Calculated properties

## amorphous InGaZnO4, Zn atom (with a share of the trapped electrons; neighbours O at 2.05, 2.16, 2.17 and 2.24 Å; nearest metal Ga at 2.58 Å; 1.93 Å from the defect) at an O vacancy (charge 0; the missing O was bonded to 2 Ga and 1 Zn; nearest metals Ga at 1.3 Å, Zn at 1.9 Å, Ga at 2.5 Å, Ga at 3.1 Å and Zn at 3.4 Å)
LAK ΔSCF on r²SCAN geometries results
remark: not checked against measurements; a learned potential made the glass
XPS chemical shift ΔEb of the Zn 2p level relative to its mean in the defect-free film: -0.49 eV